pristine molybdenum (110) substrate, surface Mo atom (bonded to 10 Mo, and to F of the adsorbate; 0.1 Å above the adsorbate-free surface's top heavy atom; one of 3 alike) beside intact adsorbed SiF4, adsorbate coverage of 0.89 per nm²; r2SCAN+rVV10 (remark: at best metastable, as a reacted form is lower); shortest bond length Mo-Mo: 2.68 Å; longest bond length Mo-Mo: 3.24 Å; bond length Mo-F (to the adsorbate): 2.19 Å